{"compound": "Hg2MgEr", "space_group": "Fm-3m", "method": "DFT-LDA", "volume [Å^3/atom]": 21}